Q: What does TASK give for a complex of added oxygen and a trivalent silicon center (back-bonded to three C) near the interface in SiO₂-covered polar-face 4H-SiC (at a depth of 0.8 Å in 4H-SiC, measured from interface 1 between its Si face (0001) and SiO₂) (remark: one site in one model; shallow levels aren't counted; a lower structure may be missing; the passivant also bonds to other atoms)?
A: The equilibrium defect charge for any Fermi-level position in the band gap of 4H-SiC is -1 e.

Task: estimate the ωB97M-V without VV10//ωB97X-D3(BJ) result for gaseous AlMe(NMe2)2 (name: bis(dimethylamido)(methyl)aluminium) (remark: not checked against measurements).
Answer: isotropic static electronic polarizability 16.1 Å³

Task: estimate the r2SCAN result for diffusion of interstitial ruthenium in nickel monosilicide in Pnma (lattice constants ordered as b < a < c) (remark: not checked against measurements).
Answer: diffusion barrier along [010] 3.07 eV, upper estimate of the hopping barrier for two-dimensional migration within the (001) plane 3.54 eV, upper bound on the 3D migration barrier 3.60 eV, E_sol of Ru at the highest saddle point (μ_Ru = E_bulk) 3.65 eV, energy of the true interstitial relative to the lowest-energy configuration, in which it occupies a host site 2.17 eV and Em for the direct interstitial mechanism, solute never residing on a host site 1.71 eV

Q: What does DD-PBE0 give for interstitial O in amorphous In-Ga oxide (In:Ga = 1:5) (at a site where it rests at charge 0 as a peroxide ion, with O bonded to Ga at 1.85 Å, Ga at 2.34 Å, and O bonded to Ga at 1.96 Å, In at 2.18 Å, Fermi level at the conduction band minimum, against ½O2) (remark: a learned potential made the glass; not checked against measurements, and a related check on crystals missed; one site in one model; includes a lasting rearrangement of the glass)?
A: The ΔEf (charge -2) is -2.91 eV.

Q: What does harmonic transition-state theory on r2SCAN+rVV10//rev-vdW-DF2 give for the reaction chain-C6* → 2 CCC* on Al/Ir-terminated IrAl(110) (chain-C6: a chain of bare carbon atoms) (remark: the same calculation in rev-vdW-DF2 missed its lab check on barriers)?
A: The log10 of the forward rate constant in s⁻¹ at 200 °C is -6.1, the log10 of the forward rate constant in s⁻¹ at 300 °C is -2.9, the log10 of the forward rate constant in s⁻¹ at 400 °C is -0.6 and the base-10 logarithm of the per-site reverse rate constant in s⁻¹ at 300 °C and unit coverages is 3.1.

Q: What does RPBE give for a 3-atom Cu cluster on bare TiN(100) (lowest form found, unreacted with the surface) (remark: the same calculation in r2SCAN+rVV10 missed its lab check)?
A: The energy gain per atom on clustering of isolated adatoms (positive if clustering is favorable) is 0.51 eV, the energy to remove one atom from the cluster as an isolated adatom is 0.80 eV, the formation energy per metal atom (reference: bulk metal) is 1.23 eV and the mean adsorption energy per atom relative to free atoms (positive = exothermic) is 1.81 eV.

Task: estimate the HSE06 on r2SCAN geometries result for an O atom (bonded to 4 Zn at 1.93 to 2.08 Å) in amorphous Ga-Zn oxide (Ga:Zn = 1:2) (defect-free, quenched sample 1) (remark: such values missed their lab check; a learned potential made the glass; the sign means little, as η is near 1).
Answer: C_Q(¹⁷O) 2.14 MHz

Task: estimate the B3LYP-D4/C-PCM with no outer waters result for Ru(NH₃)₄(H₂O)₂²⁺ (aq) (octahedral structure, 2S + 1 = 1).
Answer: shortest bond length from Ru to ammonia 2.108 Å, longest bond length from Ru to ammonia 2.146 Å and Ru–O(H2O) bond length 2.204 angstrom

Q: What does rev-vdW-DF2 give for the reaction MoOCl4(g) + 4/3 Al(CH3)3(g) → Mo(s) + 4/3 AlCl3(g) + CO(g) + 3/2 H2(g) + 3 CH3(g) (remark: this method missed its lab check, putting depositions too far uphill)?
A: The ΔE_rxn (electronic) is 4.24 eV, the reaction free energy at 200 °C with each gas at 1 bar is 0.90 eV, the reaction free energy at 300 °C with each gas at 1 bar is 0.32 eV and the reaction free energy at 400 °C with each gas at 1 bar is -0.26 eV.

Task: estimate the r2SCAN result for an O vacancy with extra NH, near the a-HfO₂/a-In₃GaZn₂O₈ interface (within non-crystalline In₃GaZn₂O₈, 0.5 Å from interface no. 1) (remark: one site in one model; a lower structure may be missing; the passivant doesn't stay bonded at the defect; includes a wider rearrangement of the stack; not checked against measurements).
Answer: dissociation energy into the defect plus a free NH radical (positive if bound), charge +2 conserved 2.68 eV and binding energy relative to an isolated NH radical (positive if bound) with the Fermi level at the valence band maximum of amorphous In₃GaZn₂O₈ 3.44 eV

Task: estimate the transition-state theory with Eckart tunneling on PBE0-D3(BJ)//ωB97X-D3(BJ) (ωB97X-V for some structures) result for MoOF₄ + AlH(CH₃)₂ → MoH(O)F₃ + Al(CH₃)₂F (gas-phase ligand exchange) (remark: not checked against measurements; in ωB97M-V at 300 °C it's limited by collisions, so only an upper bound; overstated, as the saddle lies below the reactants).
Answer: log10 of the bimolecular rate constant in cm³/(molecule·s) at 100 °C (high-pressure limit) -9.5, log10 of the bimolecular rate constant in cm³/(molecule·s) at 200 °C (high-pressure limit) -9.4, log10 of the bimolecular rate constant in cm³/(molecule·s) at 300 °C (high-pressure limit) -9.4 and log10 of the bimolecular rate constant in cm³/(molecule·s) at 400 °C (high-pressure limit) -9.4

Q: What does HSE06 give for iridium incorporated on the zirconium sublattice (Ir_Zr) in monoclinic zirconium oxide in P2₁/c (lowest-energy configuration for each charge state) (remark: the spin is unsure; the supercell may bias an open shell's anisotropy; not checked against measurements)?
A: The biaxial strain coefficient of the formation energy ((001) plane, tensile strain positive) in charge state +1, Fermi energy at the valence-band maximum is 160 meV/% and the ∂E_form/∂ε for [100] uniaxial loading with free lateral relaxation, tensile strain positive, charge +1, Fermi energy at the VBM is 45 meV/%.

Q: What does r2SCAN+rVV10 give for the reaction Hf(NMe2)4 → C8H23HfN4* + H* (by C-H scission; Hf(NMe2)4 = tetrakis(dimethylamido)hafnium) at a full inhibitor layer of isopropanol (bound by iPrOH → C3H7O* + ½ H2; 3.8 per nm²) on clean Ru(0001) (cell footprint 1.57 nm²) (remark: not checked against measurements; an unconfirmed saddle; the inhibitors move aside, over an unknown barrier)?
A: The apparent activation energy relative to the separated reactants is 0.49 eV, the activation energy from the adsorbed state is 1.13 eV and the inhibitor-induced shift in transition-state energy (inhibited minus uninhibited surface, each at its best site) is 4.07 eV.

Q: What does ωB97M(2)//PBE0-D3(BJ) give for the gas-phase reaction Co(acac)3 + NH3 → Co(NH2)(acac)2 + Hacac (acac: acetylacetonato) (remark: not checked against measurements; a ground state's spin is unsure)?
A: The enthalpy change of the reaction at 298 K is 165.6 kJ mol⁻¹.

Q: What does ωB97M-V/C-PCM//B3LYP-D4 give for the aqueous cleavage of the Si-C bond of Si(OSiH3)3-CH3 (a cluster model of a low-k organosilicate) by OH⁻ (3 further explicit waters, etchant at 1 mol/L, associative path) (remark: this method missed its lab check; B3LYP-D4 and ωB97M-V disagree, so the saddle may be misplaced)?
A: The ΔG‡(25 °C, largest rise from reactants or any earlier minimum) is 132.0 kJ mol⁻¹ and the per-bond log10 TST rate (rate in s⁻¹) for 1 M etchant at T = 25 °C is -10.3.

Task: estimate the ωB97M-V/SMD//B3LYP-D4 result for the Si–H bond-breaking reaction of SiH₂F-H with water in the aqueous phase (associative mechanism, in pure water, 3 extra water molecules treated explicitly) (remark: this method missed its lab check; in ωB97M-V/SMD it lies below a neighboring minimum, so is no barrier from that side).
Answer: G(TS2, 2 H transfers) − G(separated reactants) at 25 °C 61.0 kJ mol⁻¹

Q: What does r2SCAN with semicore states give for an O atom (bonded to 2 Ga and 2 Zn at 1.87 to 2.20 Å) in low-density amorphous structure of InGaZnO₄ at 5.53 grams per cubic centimetre (pristine structure from quench run 2) (remark: such values missed their lab check; a learned potential made the glass; the sign means little, as η is near 1)?
A: The C_Q(¹⁷O) is 2.85 MHz.

Q: What does ωB97M-V/SMD//B3LYP-D4 give for the transition state in the aqueous cleavage of the Si-O bond of Si(CH3)3-OSi(OH)3 (a cluster model of a silylated oxide or low-k film) by water (helped by NH4⁺) (3 further explicit waters, etchant at 1 mol/L, direct path with no adduct; at this point: Si-O forms, Si-O breaks and 2 H transfers)?
A: The Wiberg bond order (WBO) of the silicon–oxygen bond to the leaving group is 0.17, the IAO charge on the central Si atom is 1.51 e, the leaving O atom charge (IAO) is -0.92 e and the Wiberg index for the partially formed Si-O bond is 0.44.

Task: estimate the DD-PBE0 on HSE06 geometries result for a nitrogen interstitial (Nᵢ) in 4H-silicon carbide (4H polytype, charge 0, spin 1/2, about Cs symmetry, nucleus: Si with 4 C at 1.87 to 1.89 Å, 3.09 Å from the atom with the most spin) (remark: the isotropic part lacks core polarization).
Answer: ²⁹Si a_iso -9.10 MHz and ²⁹Si anisotropic HFCC A_aniso (A∥ = A_iso + 2A_aniso) -0.68 MHz

Q: What does DLPNO-CCSD(T)/CBS//B3LYP-D4 plus ωB97M-V/SMD solvation give for acid hydrolysis of the Si–O bond in the low-k organosilicate cluster model Si(OSiH₃)₂(CH₃)-OSiH₃ by aqueous H₃O⁺ (3 additional explicit water molecules, 1 M etchant, associative mechanism) (remark: this method missed its lab check; probably too high, as the hydronium must stay beside the bond)?
A: The free energy of the pre-reaction complex with respect to the isolated reactants at 25 °C is 48.0 kJ mol⁻¹, the ΔG at 25 °C from the separated reactants to the first transition state (Si–O bond formation with hydrogen transfer) is 105.0 kJ mol⁻¹, the Gibbs free energy change for forming the intermediate adduct from the separated reactants at 25 °C is 89.2 kJ mol⁻¹, the ΔG of TS2 vs. separated reactants (Si–O cleavage, 25 °C) is 95.2 kJ mol⁻¹ and the Gibbs free energy change from the separated reactants to the product complex at 25 °C is 65.4 kJ mol⁻¹.

Task: estimate the r2SCAN+rVV10 result for a short-circuited metal-insulator-metal stack of hexagonal wurtzite AlN(0001) with SrO-terminated SrVO₃(001) on both sides (8 cation planes thick, cubic perovskite SrVO3 strained to fit the film, single domain) (remark: the same calculation in HSE06 missed its lab check; an electrode reconstructed; an interface reacted; sensitive to spin; a band edge is near the Fermi level in r2SCAN+rVV10, so carriers may spill into the film).
Answer: conduction-band offset from the electrode Fermi level (P away from the interface) 4.59 eV, electron barrier height for polarization directed toward the interface 0.17 eV, hole SBH at the interface on the tail side of the polarization vector 0.17 eV and φBp at the interface where P points from the film into the electrode 4.59 eV

Q: What does DD-r2SCAN give for the complex formed by aluminum incorporated on the lanthanum sublattice and fluorine incorporated on the oxygen sublattice (Al_La–F_O) in A-lanthanum(III) oxide (lowest-energy configuration for each charge state) (remark: not checked against measurements)?
A: The E(+1/0) - E_VBM is 5.20 eV, the rate of change with pressure of ET − EV for the (+1/0) level is 7 meV/GPa and the pressure coefficient of the depth of the (+1/0) charge transition level below the conduction band edge is -4 meV/GPa.

Q: What does HSE06 give for O vacancy in the vicinity of the a-SiO₂/a-Al₂O₃ interface (at a depth of 1.7 Å in amorphous SiO₂ from interface 1, 2-fold coordinated by Si) (remark: one site in one model)?
A: The integrated spin density in charge state 0 is 0.00 μB and the shortest Si–Si internuclear distance across the vacancy with defect charge q = 0 is 2.31 angstrom.

Q: What does r2SCAN+rVV10 give for Ru(EtCp)2 adsorbed on Ge(100)-(2×1), with one Cl on each dimer atom (molecularly adsorbed at 0.78 per nm²) (remark: the gap nearly closes, so it's sensitive to the cell and method)?
A: The net Bader charge of the adsorbate is 0.10 e and the adsorption-induced vacuum level shift is -0.40 eV.